First-principles data

1. Si vacancy near the interface of a HfO2/SiO2 stack on Si(110), 2.8 Å into the Si from interface 1, the upper (110) face of Si against SiO2, at a site bonded to 4 Si: hybrid DFT (HSE06) (remark: one site in one model; includes a wider rearrangement of the stack; not converged with the cell's size; this method missed its lab check) effective correlation energy U (charge +1) -0.36 eV
2. As monovacancy near the interface of Al2O3-capped, Ga-terminated GaAs(001), 4.7 Å into the GaAs from interface 1, the upper cation-terminated (001) face of GaAs against Al2O3, at a site bonded to 4 Ga: hybrid DFT (HSE06) (remark: one site in one model; a nearby site is lower; a lower state of another sort isn't counted; this method missed its lab check) effective correlation energy U (charge +2) -0.34 eV